Simulation summary

We ran transition-state theory on rev-vdW-DF2//r2SCAN+rVV10 on the reaction Bi(CH3)3(g) → Bi(CH3)2* + CH3* (dissociative adsorption; Bi(CH3)2 goes to the Sb atom and CH3 to the Ga atom) at two bonded surface atoms (bare Ga and bare Sb) on clean GaSb(110) (1.58 nm² cell) (remark: r2SCAN+rVV10 missed its lab check on barriers; a higher saddle may lie on the way) and found that its log10 of the rate in s⁻¹ per unoccupied site for gas-phase reactant at 1 Torr crossing the barrier at 400 °C is -3.5, its log10 of the rate in s⁻¹ per unoccupied site for gas-phase reactant at 1 Torr crossing the barrier at 550 °C is -2.5, its log10 of the rate in s⁻¹ per unoccupied site for gas-phase reactant at 1 Torr crossing the barrier at 700 °C is -1.9, its log k (base 10, s⁻¹) referenced to the adsorbed state, T = 400 °C is 4.1, its log k (base 10, s⁻¹) referenced to the adsorbed state, T = 550 °C is 5.7 and its log k (base 10, s⁻¹) referenced to the adsorbed state, T = 700 °C is 6.9.